crystal	symmetry	case	theory	remark	theoretical VBM–CBM gap [eV]
Ag1 Nb1 Ru1	P63/mmc, hexagonal	lattice parameters set to NbCuAg values	HSE	-	0.0
N3 Zr4	R-3m, rhombohedral	lattice parameters set to Ti4N3 values	SOGGA	-	0.0
K1 O4 Ta1 Tl2	Cm, monoclinic	-1% biaxial strain parallel to (001)	DD-RSH-CAM	-	4.7
Cd3Hg2Te5	Imm2	-	HSE	-	0.8
Mg4 Se2 Sn1 Te3	R3m, rhombohedral	(0001) in-plane biaxial strain of +2%, no out-of-plane cell relaxation	HSE	-	0.4
Cu3 Ni2 Zn1	P6/mmm, hexagonal	-	HSE12s	-	0.0
Ir1 Ni1 Sb1	P4/nmm, tetragonal	-	LDA (VWN)	-	0.0
Ir2 Li3 Pd1	Cmmm, orthorhombic	-	GGA-PBEsol	-	0.0
S3 Sn1 Ta1 Te1	P3m1, trigonal	-	rev-vdW-DF2	-	0.0
C4 Mo3 Nb1 Ti4	R3m, rhombohedral	-	vdW-DF-cx	-	0.0
Cd3 K6 O1	C2/m, monoclinic	-	HSE03	-	0.0
LiFeZrSnO6	R3	-	r2SCAN0	not the ground state	5.0
Ca1 Cs1 H4 Na1	I4mm, tetragonal	-	HSE	-	3.9
La2 Mg1 O6 Zr1	C2/m, monoclinic	-	rVV10	-	4.2
S1 Sn6 Te5	P-3m1, trigonal	-	B3LYP	-	0.9
Hg4 S1 Se2 Te1	Pmm2, orthorhombic	-	r2SCAN0	-	0.6